Ga4ZnON4 (P63mc, no. 186)
functional: DFT (r2SCAN)
calculated Eg: 1.77 eV

Be2W2TiC4 (R-3m, no. 166), spin-paired calculation
functional: hybrid DFT (HSE06)
calculated Eg: 0.00 eV

WHfRbCsB2O9 (P21, no. 4)
functional: DFT (r2SCAN)
calculated Eg: 4.50 eV

CuGdO2 (I41/amd, no. 141)
functional: DFT (r2SCAN)
calculated Eg: 2.10 eV